First-principles data

Calculations on Al4NP2Sb (P-4m2) with HSE03 yield an elastic Debye temperature of 476.8 K. With PET-MAD-S 1.6 (machine-learned potential), we obtain for CsY2TlSe4 (P-6m2) (+1% uniaxial strain along [0001]) a volume of 31.1 Å³ per atom. With HSE06, we obtain for Co<sub>4</sub>AlGa<sub>2</sub>Ge (cobalt aluminum gallium germanide) (Pmmm) a calculated band gap of 0.00 eV. Calculations on InGaTe2 (I4/mcm) (-0.5% uniaxial strain along [100]) with PBEsol yield a lowest optical phonon at the zone centre (negative if imaginary) of -42.27 cm⁻¹. Calculations on VAgSi2 (P4/mmm) with rMS-RPBEl (remark: doubtful) yield a mean Fermi velocity of 3.466 10⁵ m/s. Calculations on BaCaCdAs<sub>2</sub> (barium calcium cadmium arsenide) (Cmc2<sub>1</sub>) with mBEEF (remark: doubtful: it includes the strain energy of another functional's geometry) yield a formation energy of -1.12 eV per atom. With WC, we obtain for InHCl (I4/mmm) a volume of 23.9 Å³ per atom. With SCAN+rVV10, we obtain for H<sub>3</sub>OI (R3m) (keeping the H<sub>3</sub>OBr lattice) (remark: doubtful: it relaxed to a cell whose proportions differ from the given one's by over 8%) a calculated band gap of 4.61 eV. Calculations on Na2YAuI5Br (P1) with PBEsol yield a volume of 36.2 Å³ per atom. Calculations on the Sc-Pd-Ga compound Sc<sub>3</sub>PdGa<sub>5</sub> (P-62m) with PET-OMat-S (machine-learned potential) yield an elastic constant C44 of 73.73 GPa, a Poisson's ratio (Hill average) of 0.233, a longitudinal speed of sound in a polycrystal of 5.297 km/s, a transverse speed of sound in a polycrystal of 3.127 km/s and an elastic Debye temperature of 394.8 K. With SevenNet-l3i5 (machine-learned potential), we obtain for In3AlGa3SbAs6 (Cm) a highest zone-centre vibration of the computed cell of 312.5 cm⁻¹ and an energy of mixing from In3Ga4SbAs6 and In3Al4SbAs6 in the Cm structure of -2.573 meV/atom. Calculations on NaAlO<sub>2</sub> (sodium aluminate) (I-42d) with HISS (remark: without LO-TO splitting) yield a highest zone-center phonon frequency of 830 cm⁻¹.